{"compound": "second transition state in the aqueous cleavage of the Si-O bond of SiF-O at a corner of the cube Si8O12, whose other corners bear H (a cluster model of SiO2) by H3PO4", "system": "3 further explicit waters, etchant at 1 mol/L, associative path; at this point: Si-O breaks and 2 H transfers", "method": "ωB97M-V/SMD//B3LYP-D4", "bond order (Wiberg) of the Si–O linkage to the departing fragment": 0.38, "central Si atomic charge (IAO) [e]": 1.94, "leaving-oxygen IAO charge [e]": -0.90}
{"compound": "first intermediate in the cleavage of the Si–O bond of the SiO2 cluster model Si(OH)3-OSi(OH)3 by H3PO4 in aqueous solution", "system": "1 further explicit water, etchant at 1 mol/L, associative path; at this point: adduct", "method": "ωB97M-V/SMD//B3LYP-D4", "bond order (Wiberg) of the Si–O linkage to the departing fragment": 0.68, "central Si atomic charge (IAO) [e]": 1.90, "leaving-oxygen IAO charge [e]": -1.02}
{"compound": "third transition state in the aqueous cleavage of the Si-O bond of Si(OSiH3)2(OH)-OH (a cluster model of SiO2) by F⁻ with NH4⁺", "system": "3 further explicit waters, etchant at 1 mol/L, its parts already together, associative path; at this point: Si-O breaks and H transfer", "method": "ωB97M-V/SMD//B3LYP-D4", "bond order (Wiberg) of the Si–O linkage to the departing fragment": 0.24, "central Si atomic charge (IAO) [e]": 1.93, "leaving-oxygen IAO charge [e]": -0.73}
{"compound": "2nd TS for Si-O cleavage with OH⁻(aq) as the etching species and the Si(OH)F2-OSiH3 cluster standing in for SiO2", "system": "no further explicit waters, etchant at 1 mol/L, associative path; at this point: Si-O breaks", "method": "ωB97M-V/SMD//B3LYP-D4", "bond order (Wiberg) of the Si–O linkage to the departing fragment": 0.12, "central Si atomic charge (IAO) [e]": 2.04, "leaving-oxygen IAO charge [e]": -1.13}
{"compound": "third transition state in the aqueous cleavage of the Si-O bond of Si(OH)3-OH by H3PO4", "system": "4 further explicit waters, etchant at 1 mol/L, associative path; at this point: Si-O breaks", "method": "ωB97M-V/SMD//B3LYP-D4", "bond order (Wiberg) of the Si–O linkage to the departing fragment": 0.22, "central Si atomic charge (IAO) [e]": 1.90, "leaving-oxygen IAO charge [e]": -0.73}
{"compound": "first TS in the Si-O bond-breaking reaction of OH⁻(aq) with the SiO2 model cluster Si(OSiH3)(OH)2-OSiH3", "system": "2 further explicit waters, etchant at 1 mol/L, associative path; at this point: Si-O forms and H transfer", "method": "ωB97M-V/SMD//B3LYP-D4", "bond order (Wiberg) of the Si–O linkage to the departing fragment": 0.64, "central Si atomic charge (IAO) [e]": 1.89, "leaving-oxygen IAO charge [e]": -1.03, "Wiberg bond order (WBO) of the forming silicon–oxygen bond": 0.21}
{"compound": "intermediate in the aqueous cleavage of the Si-O bond of Si(OH)2-O in the ring Si(OH)2O(SiH2O)4 (a cluster model of SiO2) by water (helped by NH3)", "system": "3 further explicit waters, etchant at 1 mol/L, associative path; at this point: adduct", "method": "ωB97M-V/SMD//B3LYP-D4", "bond order (Wiberg) of the Si–O linkage to the departing fragment": 0.50, "central Si atomic charge (IAO) [e]": 1.85, "leaving-oxygen IAO charge [e]": -1.01}